Computed values

With LDA, we obtain for ZnSnO2 (space group No. 8) a hole mass (harmonic mean over directions) of 0.362 m_e.
Calculations on yttrium orthoniobate (YNbO4) (space group No. 4) (+1.5% [001] uniaxial strain) with PBEsol yield a hole mass (harmonic mean over directions) of 1.785 m_e, an energy relative to the unstrained cell of 1.403 meV/atom and a uniaxial stress, positive in tension of 2.597 GPa.
With PBE, we obtain for In3ScO6 (space group No. 148) (remark: doubtful) a hole mass (harmonic mean over directions) of 2.342 m_e.
With PBEsol+D3, we obtain for Ga3AlO6 (space group Cm) a hole mass (harmonic mean over directions) of 3.323 m_e.
Calculations on cubic rubidium fluosilicate (+0.5% [001] uniaxial strain) with PBEsol (remark: doubtful) yield a hole mass (harmonic mean over directions) of 8.070 m_e.
Calculations on AuLa4LiO8 (space group No. 65) (+3% [001] uniaxial strain) with PBE yield a hole mass (harmonic mean over directions) of 4.017 m_e.
With PBE, we obtain for Ge3Si3N8 (space group Pm) (-3% biaxial strain in the (001) plane) (remark: doubtful) a hole mass (harmonic mean over directions) of 5.650 m_e.
Calculations on TiZrSn2O6 (space group No. 25) with r2SCAN (remark: doubtful) yield a hole mass (harmonic mean over directions) of 0.490 m_e.